Tl₃SbTeSe₂ (P2₁) / r2SCAN+rVV10 / bulk modulus K: 23 GPa
galena (PbS) / r2SCAN / bulk modulus K: 58 GPa [experimental value: bulk modulus 62.2 GPa (300 K)]